Calculated properties

compound	space group	system	method	result	measured
Ti6Ru6OsAl	R-3	-	r2SCAN meta-GGA	volumetric mass density 9.22 g/cm³; signed distance to the hull of all other phases (positive above) 7 meV/atom; atomization energy per atom 6.39 eV atom⁻¹; electronic DOS g(E_F) 0.20 per eV per atom	-
BiGeSe2I	C2/m	-	r2SCAN+D4	volumetric mass density 6.45 g/cm³; signed distance to the hull of all other phases (positive above) 59 meV/atom	-
RhTaO4	Cmm2	-	r2SCAN meta-GGA	volumetric mass density 8.60 g/cm³; signed distance to the hull of all other phases (positive above) 27 meV/atom; atomization energy per atom 6.30 eV atom⁻¹	-
NbGaSb	P4/nmm	-	r2SCAN+rVV10	volumetric mass density 8.24 g/cm³; signed distance to the hull of all other phases (positive above) 39 meV/atom; atomization energy per atom 4.53 eV atom⁻¹; electronic DOS g(E_F) 0.43 per eV per atom	-
alpha-quartz SiO2	P3_221	-	r2SCAN meta-GGA	volumetric mass density 2.63 g/cm³; signed distance to the hull of all other phases (positive above) -390 meV/atom; atomization energy per atom 6.47 eV atom⁻¹	density = 2.66 g/cm³ (quartz, amethyst variety), cohesive energy = 1851 kJ/mol (quartz, 0 K)
c-BN	-	-	r2SCAN+D4	volumetric mass density 3.52 g/cm³; signed distance to the hull of all other phases (positive above) 29 meV/atom	density = 3.5 g/cm³ (cubic, approximate)
Y4Hf4N9	Immm	-	r2SCAN meta-GGA	volumetric mass density 8.40 g/cm³; signed distance to the hull of all other phases (positive above) 29 meV/atom; atomization energy per atom 6.94 eV atom⁻¹; electronic DOS g(E_F) 0.12 per eV per atom	-
Ni16CuSn3GePTeSe	Imm2	-	r2SCAN meta-GGA	volumetric mass density 8.71 g/cm³; signed distance to the hull of all other phases (positive above) 42 meV/atom; atomization energy per atom 4.38 eV atom⁻¹; electronic DOS g(E_F) 0.48 per eV per atom	-
HoPSe4	P-1	-	r2SCAN+rVV10	volumetric mass density 5.29 g/cm³; signed distance to the hull of all other phases (positive above) -30 meV/atom	-
YIr2O6	C2/m	-	r2SCAN meta-GGA	volumetric mass density 8.49 g/cm³; atomization energy per atom 5.59 eV atom⁻¹; electronic DOS g(E_F) 0.365 per eV per atom	-
Cr2TiO8	C2/m	-	r2SCAN+rVV10	volumetric mass density 3.27 g/cm³; signed distance to the hull of all other phases (positive above) 0 meV/atom; atomization energy per atom 5.36 eV atom⁻¹	-
La3AsP2	P-3m1	-	r2SCAN+rVV10	volumetric mass density 5.42 g/cm³; signed distance to the hull of all other phases (positive above) 2 meV/atom; atomization energy per atom 5.63 eV atom⁻¹; electronic DOS g(E_F) 0.02 per eV per atom	-
CePt3	Pm-3m	-	GGA-PBEsol	volumetric mass density 17.35 g/cm³; electronic DOS g(E_F) 0.46 per eV per atom	-
Cs2Sc4S5	P-1	no spin	r2SCAN+rVV10	volumetric mass density 2.89 g/cm³; atomization energy per atom 4.94 eV atom⁻¹; electronic DOS g(E_F) 0.423 per eV per atom	-
LiIrGaAl	F-43m	-	r2SCAN meta-GGA	volumetric mass density 9.04 g/cm³; signed distance to the hull of all other phases (positive above) 50 meV/atom; atomization energy per atom 4.44 eV atom⁻¹; electronic DOS g(E_F) 0.36 per eV per atom	-
LiAgHgGeS4	Pc	-	r2SCAN meta-GGA	volumetric mass density 4.81 g/cm³; signed distance to the hull of all other phases (positive above) -3 meV/atom; atomization energy per atom 3.16 eV atom⁻¹	-